{"compound": "Rh-Co compound RhCo4", "space_group": "I4/mmm", "system": "(110) facet, 5.4 Å thin film", "method": "PBEsol", "magnetic moment [μB/atom]": 1.59}
{"compound": "barium vanadium fluoride BaV2F6", "space_group": "P-31m", "method": "HSE06", "remark": "not the ground state", "magnetic moment [μB/atom]": 0.67}
{"compound": "Co-Ag-Al compound CoAgAl5", "space_group": "Cm", "method": "PBEsol", "magnetic moment [μB/atom]": 0.08}
{"compound": "MoCo8", "space_group": "I4/mmm", "method": "PBEsol+SOC", "remark": "doubtful", "magnetic moment [μB/atom]": 0.99}
{"compound": "nickel phosphorus triselenide", "space_group": "R-3", "system": "atomically thin sheet, 1L", "method": "HSE06+D3", "remark": "not the ground state", "magnetic moment [μB/atom]": 0.40}
{"compound": "cesium lithium chromium bromide Cs2LiCrBr6", "space_group": "P-3m1", "method": "HSE06", "magnetic moment [μB/atom]": 0.30}
{"compound": "C15 LaCo2", "space_group": "Fd-3m", "method": "WC", "remark": "doubtful: a missing or small moment may come from starting with too little spin, or none", "magnetic moment [μB/atom]": 0.00}
{"compound": "cesium chromium fluoride Cs3CrF6", "space_group": "Fm-3m", "method": "PBEsol", "magnetic moment [μB/atom]": 0.30}
{"compound": "Fe-Cu compound FeCu8", "space_group": "I4/mmm", "system": "(100) facet, 7.6 Å thin film", "method": "r²SCAN+rVV10", "remark": "not the ground state", "magnetic moment [μB/atom]": 0.36}
{"compound": "Ti2NiAl3", "system": "(10-10) film, about 9 Å thick (on the ordered crystal's own axes)", "method": "WC", "magnetic moment [μB/atom]": 0.20}
{"compound": "Pd2Ni", "system": "(001) film, about 12 Å thick ({110} on the underlying cubic axes)", "method": "LDA", "magnetic moment [μB/atom]": 0.50}
{"compound": "calcium iridium iron germanide CaIrFeGe2", "space_group": "I-4m2", "system": "(100) facet, 4.1 Å thin film", "method": "HSE06", "magnetic moment [μB/atom]": 0.57}
{"compound": "Eu-Fe compound EuFe5", "space_group": "P6/mmm", "method": "TASK", "magnetic moment [μB/atom]": 3.25}
{"compound": "francium iron fluoride Fr3FeF6", "space_group": "Fm-3m", "method": "r2SCAN", "magnetic moment [μB/atom]": 0.50}
{"compound": "Co-Ag-Al compound Co2AgAl", "space_group": "P3m1", "system": "(11-20) facet, 8.1 Å thin film", "method": "r2SCAN", "magnetic moment [μB/atom]": 0.93}
{"compound": "VPtSe3Te", "space_group": "Pm", "method": "optB86b-vdW", "magnetic moment [μB/atom]": 0.16}